{"compound": "UAsS", "space_group": "I4/mmm", "system": "(100) surface, 3.8 Å film", "method": "GGA-PBEsol", "average nearest-neighbor distance [angstrom]": 2.683, "film thickness (nucleus to nucleus) [angstrom]": 4.266, "shortest interatomic distance d_min [angstrom]": 2.658}
{"compound": "LaRuFeP2", "space_group": "I-4m2", "system": "(100) surface, 3.9 Å film", "method": "r²SCAN", "average nearest-neighbor distance [angstrom]": 2.389, "film thickness (nucleus to nucleus) [angstrom]": 3.911, "shortest interatomic distance d_min [angstrom]": 2.228}
{"compound": "ordered Ga₀.₂Al₀.₈P₀.₂As₀.₈", "space_group": "Imm2, no. 44", "system": "(1 0 0) slab, 8.0 Å thick film", "method": "HSE", "average nearest-neighbor distance [angstrom]": 2.397, "film thickness (nucleus to nucleus) [angstrom]": 6.500, "shortest interatomic distance d_min [angstrom]": 2.322}
{"compound": "FePd₂Zn", "system": "(110)-cut slab, thickness of about 8 Å, with substitution of the outermost Zn by In", "method": "GGA-PBEsol", "average nearest-neighbor distance [angstrom]": 2.573, "geometric thickness (center to center of the outermost atoms) [angstrom]": 6.846, "distance from a substituent to the closest unsubstituted atom of the slab [angstrom]": 2.728}